Task: estimate the HSE06 on r²SCAN geometries result for an O atom (neighbours Ga at 1.99 Å (which has 6 O), In at 2.22 Å (4 O), In at 2.23 Å (6 O), In at 2.36 Å (4 O); 2.64 Å from the defect) at interstitial H (charge -1; as H on metal; nearest metals In at 1.8 Å, In at 2.0 Å, Ga at 2.4 Å, Ga at 3.3 Å and Ga at 3.6 Å) in amorphous In-Ga oxide (In:Ga = 2:1) (remark: such values missed their lab check; a learned potential made the glass; usually not the lowest form at this charge; the sign means little, as η is near 1).
Answer: quadrupole coupling C_Q of ¹⁷O -2.86 MHz and field-gradient asymmetry η 0.98

Q: What does r²SCAN give for an O atom (bonded to 3 Ga; 2.48 Å from the defect) at interstitial H (charge +1; as a hydroxyl; nearest metals Ga at 2.3 Å, Ga at 2.4 Å, In at 2.8 Å, Ga at 3.0 Å and Ga at 3.0 Å) in a-InGaO (In:Ga = 1:2) (remark: such values missed their lab check; a learned potential made the glass; the sign means little, as η is near 1)?
A: The quadrupole coupling C_Q of ¹⁷O is 5.20 MHz and the field-gradient asymmetry η is 0.96.

Q: What does r²SCAN give for an O atom (bonded to 1 In and 2 Ga; 3.59 Å from the defect) at interstitial H (charge +1; as a hydroxyl; nearest metals Ga at 2.5 Å, In at 2.6 Å, In at 2.8 Å, In at 2.8 Å and In at 3.1 Å) in non-crystalline In–Ga–Zn oxide with [In]:[Ga]:[Zn] = 2:3:1 (remark: such values missed their lab check; a learned potential made the glass)?
A: The quadrupole coupling C_Q of ¹⁷O is 3.73 MHz and the field-gradient asymmetry η is 0.84.

Task: estimate the r²SCAN with semicore states result for an O atom (bonded to 2 Ga at 1.76 to 1.81 Å) in non-crystalline In–Ga–Zn oxide with [In]:[Ga]:[Zn] = 1:4:1 (quenched, defect-free, sample ID 7) (remark: such values missed their lab check; a learned potential made the glass).
Answer: quadrupole coupling C_Q of ¹⁷O 4.58 MHz

Task: estimate the r²SCAN with semicore states result for an O atom (bonded to 1 In and 2 Ga at 1.80 to 2.18 Å) (the 2nd highest in coupling of 3 such) in a-InGaO (In:Ga = 1:5) (quenched, defect-free, sample ID 4) (remark: such values missed their lab check; a learned potential made the glass; the sign means little, as η is near 1).
Answer: quadrupole coupling C_Q of ¹⁷O 5.23 MHz

Q: What does r²SCAN give for an O atom (bonded to 3 In and 1 Zn; 2.92 Å from the defect) at interstitial H (charge -1; as H on metal; nearest metals In at 1.9 Å, In at 2.2 Å, Ga at 2.8 Å, Zn at 2.9 Å and In at 2.9 Å) in non-crystalline In–Ga–Zn oxide with [In]:[Ga]:[Zn] = 3:1:1 (remark: such values missed their lab check; a learned potential made the glass; usually not the lowest form at this charge)?
A: The quadrupole coupling C_Q of ¹⁷O is -2.20 MHz and the field-gradient asymmetry η is 0.43.

Q: What does r²SCAN give for an O atom (bonded to 1 In, 1 Ga and 2 Zn; to 1 Ga and 2 Zn without the defect; 3.84 Å from the defect) at interstitial H (charge +1; as a hydroxyl; nearest metals Ga at 2.4 Å, Zn at 2.4 Å, Zn at 2.6 Å, In at 2.6 Å and In at 2.7 Å) in non-crystalline In–Ga–Zn oxide with [In]:[Ga]:[Zn] = 3:2:1 (remark: such values missed their lab check; a learned potential made the glass)?
A: The quadrupole coupling C_Q of ¹⁷O is -3.89 MHz and the field-gradient asymmetry η is 0.87.

Q: What does HSE06 on r²SCAN geometries give for an O atom (bonded to 3 In and 1 Ga; 2.48 Å from the defect) at an O vacancy holding one H (charge -1; as H on metal; the missing O was bonded to 3 In and 1 Zn; nearest metals Zn at 1.7 Å, In at 1.9 Å, In at 2.0 Å, In at 2.4 Å and Ga at 3.7 Å) in non-crystalline In–Ga–Zn oxide with [In]:[Ga]:[Zn] = 2:1:1 (remark: such values missed their lab check; a learned potential made the glass; it may ionize in a larger cell; metals trap two of the electrons, and in HSE06 such forms are almost never as stable as charge +1)?
A: The quadrupole coupling C_Q of ¹⁷O is -2.20 MHz.

Q: What does HSE06 on r²SCAN geometries give for an O atom (bonded to 1 In, 1 Ga and 1 Zn; 2.83 Å from the defect) (the higher in coupling of 2 such) at an O vacancy holding two H (charge 0; as two H on metals; the missing O was bonded to 3 In and 1 Ga; nearest metals Ga at 1.9 Å, In at 2.3 Å, In at 2.4 Å, In at 2.8 Å and Zn at 3.3 Å) in InGaZnO4 in a low-density amorphous state at 5.53 g/cm³ (remark: such values missed their lab check; a learned potential made the glass; includes a lasting rearrangement of the glass; the sign means little, as η is near 1)?
A: The quadrupole coupling C_Q of ¹⁷O is 4.22 MHz.

Task: estimate the r²SCAN result for an O atom (bonded to 2 Ga and 1 Zn; 2.88 Å from the defect) (the lower in coupling of 2 such) at an O vacancy with one H 4.0 Å away (charge +1; as H on metal; the missing O was bonded to 3 Ga; the metals nearest to the vacant site are Ga at 1.7 Å, Ga at 2.1 Å, Ga at 2.4 Å, Ga at 3.0 Å and Ga at 3.4 Å) in a-GaZnO (Ga:Zn = 5:1) (remark: such values missed their lab check; a learned potential made the glass; includes a lasting rearrangement of the glass; the sign means little, as η is near 1).
Answer: quadrupole coupling C_Q of ¹⁷O -4.22 MHz and field-gradient asymmetry η 0.95

Q: What does r²SCAN give for an O atom (bonded to 2 In and 1 Ga; 2.05 Å from the defect) at an O vacancy (charge +2; the missing O was bonded to 2 In and 2 Ga; nearest metals Ga at 2.0 Å, Ga at 2.1 Å, In at 2.4 Å, In at 2.5 Å and Ga at 3.2 Å) in a-InGaO (In:Ga = 1:1) (remark: such values missed their lab check; a learned potential made the glass)?
A: The quadrupole coupling C_Q of ¹⁷O is 6.24 MHz and the field-gradient asymmetry η is 0.08.

Task: estimate the LAK on r²SCAN geometries result for an O atom (bonded to 3 In; 3.45 Å from the defect) at interstitial H (charge -1; as H on metal; nearest metals Zn at 1.6 Å, In at 1.9 Å, Ga at 2.8 Å, In at 2.9 Å and Ga at 3.0 Å) in non-crystalline In–Ga–Zn oxide with [In]:[Ga]:[Zn] = 4:1:1 (remark: such values missed their lab check; a learned potential made the glass; usually not the lowest form at this charge; includes a lasting rearrangement of the glass).
Answer: quadrupole coupling C_Q of ¹⁷O 5.36 MHz

Q: What does LAK on r²SCAN geometries give for an O atom (bonded to 1 In and 2 Ga; 2.89 Å from the defect) at an O vacancy holding one H (charge -1; as H on metal; the missing O was bonded to 2 In and 1 Ga; nearest metals Zn at 1.6 Å, Ga at 1.7 Å, In at 2.3 Å, In at 2.5 Å and In at 3.7 Å) in non-crystalline In–Ga–Zn oxide with [In]:[Ga]:[Zn] = 1:2:1 (remark: such values missed their lab check; a learned potential made the glass; metals trap two of the electrons, and in HSE06 such forms are almost never as stable as charge +1)?
A: The quadrupole coupling C_Q of ¹⁷O is 5.47 MHz.

Task: estimate the r²SCAN result for an O atom (bonded to 1 Ga and 3 Zn; 3.38 Å from the defect) at an O vacancy (charge 0; the missing O was bonded to 1 Ga and 3 Zn; nearest metals Ga at 1.5 Å, Zn at 1.6 Å, Zn at 2.7 Å, Zn at 2.8 Å and Zn at 3.1 Å) in a-GaZnO (Ga:Zn = 1:5) (remark: such values missed their lab check; a learned potential made the glass; the sign means little, as η is near 1).
Answer: quadrupole coupling C_Q of ¹⁷O 4.16 MHz and field-gradient asymmetry η 0.92

Q: What does r²SCAN give for an O atom (bonded to 3 In and 1 Zn; to 1 In and 3 Zn without the defect; 1.55 Å from the defect) at interstitial H (charge -1; as a hydroxyl; nearest metals Zn at 2.4 Å, Zn at 2.4 Å, Zn at 2.5 Å, In at 2.5 Å and In at 3.1 Å) in amorphous In-Zn oxide (In:Zn = 5:1) (remark: such values missed their lab check; a learned potential made the glass; metals trap two of the electrons, and in HSE06 such forms are almost never as stable as charge +1; includes a lasting rearrangement of the glass)?
A: The quadrupole coupling C_Q of ¹⁷O is 1.75 MHz and the field-gradient asymmetry η is 0.14.

Q: What does LAK on r²SCAN geometries give for an O atom (bonded to 2 Ga and 1 Zn; 3.69 Å from the defect) at interstitial H (charge -1; as a hydroxyl; nearest metals Ga at 2.4 Å, Zn at 2.4 Å, In at 2.7 Å, Ga at 3.0 Å and Ga at 3.0 Å) in non-crystalline In–Ga–Zn oxide with [In]:[Ga]:[Zn] = 1:3:2 (remark: such values missed their lab check; a learned potential made the glass; metals trap two of the electrons, and in HSE06 such forms are almost never as stable as charge +1)?
A: The quadrupole coupling C_Q of ¹⁷O is 4.72 MHz.

Task: estimate the r²SCAN with semicore states result for an O atom (bonded to 2 Ga and 1 Zn at 1.82 to 1.97 Å) in a-GaZnO (Ga:Zn = 1:1) (quenched, defect-free, sample ID 8) (remark: such values missed their lab check; a learned potential made the glass).
Answer: quadrupole coupling C_Q of ¹⁷O 5.70 MHz

Task: estimate the LAK on r²SCAN geometries result for an O atom (bonded to 1 Ga and 2 Zn at 1.77 to 1.93 Å) in non-crystalline In–Ga–Zn oxide with [In]:[Ga]:[Zn] = 1:3:6 (quenched, defect-free, sample ID 6) (remark: such values missed their lab check; a learned potential made the glass).
Answer: quadrupole coupling C_Q of ¹⁷O 4.21 MHz

Q: What does LAK on r²SCAN geometries give for an O atom (bonded to 2 In and 1 Ga; 2.81 Å from the defect) at an O vacancy holding two H (charge +2; as one H on metal and a hydroxyl; the missing O was bonded to 2 Ga and 1 Zn; nearest metals Ga at 1.8 Å, Zn at 1.9 Å, Ga at 2.8 Å, Ga at 3.2 Å and In at 3.5 Å) in non-crystalline In–Ga–Zn oxide with [In]:[Ga]:[Zn] = 10:1:1 (remark: such values missed their lab check; a learned potential made the glass)?
A: The quadrupole coupling C_Q of ¹⁷O is 3.47 MHz.

Q: What does HSE06 on r²SCAN geometries give for an O atom (bonded to 2 In and 2 Zn; 3.61 Å from the defect) at an O vacancy holding one H (charge +1; as H on metal; the missing O was bonded to 2 In and 2 Zn; nearest metals Zn at 1.7 Å, In at 2.0 Å, In at 2.6 Å, Zn at 2.8 Å and Zn at 3.0 Å) in amorphous In-Ga-Zn oxide (In:Ga:Zn = 5:1:6) (remark: such values missed their lab check; a learned potential made the glass)?
A: The quadrupole coupling C_Q of ¹⁷O is 2.04 MHz.

Q: What does r²SCAN give for an O atom (bonded to 2 In, 1 Ga and 1 Zn; to 2 In, 1 Ga and 2 Zn without the defect; 2.77 Å from the defect) at an O vacancy holding one H (charge -1; as H on metal; the missing O was bonded to 1 In and 2 Zn; nearest metals Zn at 1.2 Å, In at 1.8 Å, Zn at 2.0 Å, Zn at 3.2 Å and Zn at 3.3 Å) in non-crystalline In–Ga–Zn oxide with [In]:[Ga]:[Zn] = 2:1:3 (remark: such values missed their lab check; a learned potential made the glass; it may ionize in a larger cell; metals trap two of the electrons, and in HSE06 such forms are almost never as stable as charge +1)?
A: The quadrupole coupling C_Q of ¹⁷O is -1.23 MHz and the field-gradient asymmetry η is 0.84.

Q: What does LAK on r²SCAN geometries give for an O atom (bonded to 1 In, 1 Ga and 2 Zn; 2.72 Å from the defect) at an O vacancy holding one H (charge -1; as H on metal; the missing O was bonded to 1 In, 1 Ga and 1 Zn; nearest metals Ga at 1.5 Å, Zn at 1.9 Å, In at 2.0 Å, Zn at 3.4 Å and Zn at 3.7 Å) in non-crystalline In–Ga–Zn oxide with [In]:[Ga]:[Zn] = 2:1:2 (remark: such values missed their lab check; a learned potential made the glass; it may ionize in a larger cell; metals trap two of the electrons, and in HSE06 such forms are almost never as stable as charge +1)?
A: The quadrupole coupling C_Q of ¹⁷O is -2.42 MHz.

Task: estimate the LAK on r²SCAN geometries result for an O atom (bonded to 4 In at 2.04 to 2.38 Å) in In2O3 in the amorphous phase (quenched, defect-free, sample ID 5) (remark: such values missed their lab check; a learned potential made the glass).
Answer: quadrupole coupling C_Q of ¹⁷O 3.32 MHz

Task: estimate the LAK on r²SCAN geometries result for an O atom (bonded to 1 In and 3 Zn at 1.97 to 2.14 Å) in amorphous In-Zn oxide (In:Zn = 1:5) (defect-free, quenched sample 4) (remark: such values missed their lab check; a learned potential made the glass).
Answer: quadrupole coupling C_Q of ¹⁷O 3.70 MHz